Calculated properties

Crystal  Case  Method  Remark  Result
cyclo-CCHCH(O)CH₂CH₂CH adsorption structure on Ru(0001)  -  RPBE//rev-vdW-DF2  the same calculation in rev-vdW-DF2 missed its lab check  E_form (ref. H₂O(g), CH₄(g), H₂(g)) 7.59 eV
adatom of fluorine on the (111)-oriented rhodium surface  lowest-energy site at a coverage of 1.8 F/nm²  rev-vdW-DF2  this method missed its lab check on pure metals  adsorption energy (F taken from gaseous HF minus ½ H2, negative if exothermic) 0.03 eV
reaction SiH₃CH₃* → CH₃* + SiH₃* on Si-terminated PtSi(011) (axes b < a < c)  -  rev-vdW-DF2  this method missed its lab check  activation energy from the adsorbed reactant 1.23 eV; ETS relative to the gas-phase reactant 0.92 eV
low quartz (silica)  Ga substituting for Si, charge -1, atom: Si with 4 O at 1.58 to 1.63 Å, 3.1 Å from the defect  PBEsol ΔSCF on r2SCAN geometries  such values missed their lab check; the frozen core may make Si's shifts 10 to 20% too large  ΔBE(Si 2p) vs. defect-free bulk -1.34 eV
otherwise Cl-covered Si(001)-2×1  band of the Se-H stretch of SeH bonded to Si (one mode per cell) at the reacting site after the step H2Se(g) → SeH* + H* (at the two atoms of one dimer (bare Si and bare Si)), 2.4 nm² cell  DFT-PBEsol  the product may have lower forms  average interatomic distance in the bonds that stretch 1.491 angstrom
antiparallel bilayer of PtSe2 on SnS2 with its upper layer shifted 5/6 of the cell's long diagonal from AbC CbA stacking  sites lettered from the bottom, anions in capitals, strained to a common lattice, AbC AcB is at 1/3  r2SCAN+rVV10  not checked against measurements  energy referenced to the AbC AcB stacking order 55.36 meV per unit cell; van der Waals gap (distance between facing atomic planes) 3.510 angstrom; potential step ΔV (upper minus lower vacuum) -57.3 mV
the gas-phase dissociative ionization e⁻ + AlMe(AsH3) → Al(AsH3) + CH3⁺ + 2 e⁻  -  CCSD(T)//ωB97X-D3(BJ)  not checked against measurements  thermodynamic threshold energy at 0 K 12.72 eV
amorphous In-Ga-Zn oxide (In:Ga:Zn = 1:1:2)  In atom (bonded to 5 O; 2.94 Å from the defect) at an O vacancy (charge 0; the missing O was bonded to 1 Ga and 3 Zn; nearest metals Ga at 1.4 Å, Zn at 1.7 Å, Zn at 2.0 Å, Zn at 2.2 Å and In at 2.9 Å)  DFT-r2SCAN  such values missed their lab check, which had only other elements; a learned potential made the glass  ¹¹⁵In nuclear quadrupole coupling constant (C_Q) 281 MHz; quadrupole asymmetry parameter η 0.29